amorphous In-Ga oxide (In:Ga = 1:1), O atom (bonded to 2 In and 2 Ga; 2.74 Å from the defect) at interstitial H (charge -1; as a hydroxyl; nearest metals Ga at 2.3 Å, Ga at 2.6 Å, In at 2.6 Å, Ga at 2.6 Å and In at 2.7 Å)
functional: HSE06 on r2SCAN geometries
remark: such values missed their lab check; a learned potential made the glass; metals trap two of the electrons, and in HSE06 such forms are almost never as stable as charge +1; includes a lasting rearrangement of the glass
C_Q(¹⁷O): -2.02 MHz

non-crystalline In-Zn oxide of metal composition In:Zn = 1:2, O atom (bonded to 3 In and 1 Zn; 2.82 Å from the defect) at interstitial H (charge +1; as a hydroxyl; nearest metals Zn at 2.3 Å, Zn at 2.4 Å, In at 2.5 Å, Zn at 2.5 Å and Zn at 2.6 Å)
functional: LAK on r2SCAN geometries
remark: such values missed their lab check; a learned potential made the glass
C_Q(¹⁷O): -1.91 MHz

amorphous multicomponent oxide with In, Ga and Zn cations in a mole ratio of 1:3:6, O atom (bonded to 2 In and 1 Ga; 1.69 Å from the defect) at interstitial H (charge -1; as a hydroxyl; nearest metals Ga at 2.5 Å, Zn at 2.7 Å, Ga at 2.8 Å, Zn at 2.9 Å and In at 2.9 Å)
functional: r2SCAN
remark: such values missed their lab check; a learned potential made the glass; metals trap two of the electrons, and in HSE06 such forms are almost never as stable as charge +1; includes a lasting rearrangement of the glass
C_Q(¹⁷O): 3.50 MHz
asymmetry parameter η of the electric field gradient tensor: 0.80

amorphous In-Ga-Zn oxide (In:Ga:Zn = 3:2:1), O atom (bonded to 3 In and 1 Zn; 3.88 Å from the defect) at an O vacancy (charge +2; the missing O was bonded to 1 In, 2 Ga and 1 Zn; nearest metals Zn at 2.4 Å, Ga at 2.5 Å, In at 2.8 Å, Ga at 2.9 Å and Ga at 3.5 Å)
functional: HSE06 on r2SCAN geometries
remark: such values missed their lab check; a learned potential made the glass
C_Q(¹⁷O): -2.49 MHz

amorphous multicomponent oxide with In, Ga and Zn cations in a mole ratio of 4:1:1, O atom (bonded to 3 In; 2.49 Å from the defect) at interstitial H (charge +1; as a hydroxyl; nearest metals In at 2.6 Å, In at 2.7 Å, In at 2.7 Å, In at 3.0 Å and In at 3.1 Å)
functional: HSE06 on r2SCAN geometries
remark: such values missed their lab check; a learned potential made the glass
C_Q(¹⁷O): 5.84 MHz

non-crystalline In-Zn oxide of metal composition In:Zn = 1:5, O atom (neighbours Zn at 1.97 Å (which has 4 O), Zn at 2.01 Å (4 O), Zn at 2.01 Å (4 O), Zn at 2.10 Å (4 O); 2.02 Å from the defect) at an O vacancy (charge +2; the missing O was bonded to 4 Zn; nearest metals Zn at 1.9 Å, Zn at 2.0 Å, Zn at 2.1 Å, Zn at 2.9 Å and Zn at 3.3 Å)
functional: LAK on r2SCAN geometries
remark: such values missed their lab check; a learned potential made the glass
C_Q(¹⁷O): 1.82 MHz
asymmetry parameter η of the electric field gradient tensor: 0.74

non-crystalline Ga-Zn oxide of metal composition Ga:Zn = 2:1, O atom (bonded to 3 Ga at 1.80 to 1.97 Å), defect-free quenched configuration #5
functional: LAK on r2SCAN geometries
remark: such values missed their lab check; a learned potential made the glass
C_Q(¹⁷O): 5.45 MHz

amorphous multicomponent oxide with In, Ga and Zn cations in a mole ratio of 1:1:2, O atom (bonded to 2 Ga and 1 Zn; 3.85 Å from the defect) at an O vacancy with one H 4.3 Å away (charge -1; as H on metal; the missing O was bonded to 2 In and 2 Zn; the metals nearest to the vacant site are In at 1.7 Å, Zn at 1.9 Å, Zn at 2.0 Å, Zn at 2.6 Å and Zn at 3.3 Å)
functional: LAK on r2SCAN geometries
remark: such values missed their lab check; a learned potential made the glass; it may ionize in a larger cell; metals trap two of the electrons, and in HSE06 such forms are almost never as stable as charge +1; includes a lasting rearrangement of the glass
C_Q(¹⁷O): -4.08 MHz